Q: What does hybrid DFT (HSE06) give for the point defect Cr_Ga in gallium arsenide (charge 0, spin 3/2, about C3v symmetry, nucleus: As with 4 Ga at 2.45 to 2.46 Å, 6.18 Å from the atom with the most spin, mean of 6 alike) (remark: rough, as it's sensitive to the k-mesh)?
A: The quadrupole coupling eQVzz/h of ⁷⁵As is -8.86 MHz and the field-gradient asymmetry η is 0.71.